Calculated properties

Within DFT-HSE06, hexagonal ordered Si0.5Sn0.5 [P-6m2] ((0001) biaxial strain, ε = -2%) is found to have a calculated minimum direct energy gap of 1.015 eV. tetragonal Ge3Si2Sn [I-4m2] (-1% axial strain in the [001] direction) was studied in DFT-HSE06, where its calculated band gap equals 0.75 eV. Within TM, rhombohedral AgBiCl6CuK [R3] (remark: doubtful: it relaxed to a cell whose proportions differ from the given one's by over 8%) is found to have a calculated band gap of 2.13 eV. IrPdCuGa [F-43m] (-1% biaxial strain in the (001) plane) was studied in DFT-r2SCAN, where its electronic density of states near the Fermi level (within about 0.2 eV) equals 0.329 states/eV per atom, its ⟨v_F⟩ equals 6.013 10⁵ m/s, its energy relative to the unstrained structure equals 1.423 meV atom⁻¹ and its mean biaxial stress (tension positive) equals -1.735 GPa. rhombohedral Bi3Ga4InP2 [R3m] was studied in DFT-r2SCAN (remark: without LO-TO splitting), where its highest-frequency Γ mode without LO–TO splitting equals 337 cm^-1. Within LC-ωPBE, tetragonal Ag2S4SnZn [I-4] is found to have a frequency of the lowest Γ-point optical mode (negative values denote imaginary frequencies) of 40.11 cm^-1. hexagonal Cu2GeLa2Zn [P-6m2] was studied in DFT-PBEsol, where its formation energy equals -0.42 eV per atom. Within mBEEF, monoclinic Mg2Rh [C2/c] is found to have a mean atomic volume of 16.2 A^3/atom. Within r²SCAN+D3(BJ)-ATM, CaSrAu4 [C2/m] is found to have a calculated band gap of 0.00 eV. trigonal NbSSe3W [P3m1] ((0001) biaxial strain, ε = -1.6%) was studied in rVV10, where its electronic density of states near the Fermi level (within about 0.2 eV) equals 0.550 states/eV per atom, its energy relative to the unstrained structure equals 7.226 meV atom⁻¹ and its mean biaxial stress (tension positive) equals -3.373 GPa. orthorhombic NiPtZnZr [Imm2] was studied in PET-OMat-S (machine-learned potential), where its mean atomic volume equals 15.7 A^3/atom. rhombohedral Ba2LaO6Ta [R-3] was studied in DFT-HSE06 (remark: without LO-TO splitting), where its highest-frequency Γ mode without LO–TO splitting equals 795 cm^-1. Within DFT-r2SCAN, ω-Nb [P6/mmm] (-1.5% uniaxial strain along [1-100]) is found to have a mean lateral strain ε_lat of 0.461 %. Within LAK, BaIr2O6 [P-31m] is found to have a mean atomic volume of 15.5 A^3/atom. rhombohedral BiGa3InP3 [R3m] was studied in TM, where its electronic density of states near the Fermi level (within about 0.2 eV) equals 0.340 states/eV per atom. CuGaGe [F-43m] was studied in PET-OMat-S (machine-learned potential) (remark: without LO-TO splitting), where its highest-frequency Γ mode without LO–TO splitting equals 176 cm^-1.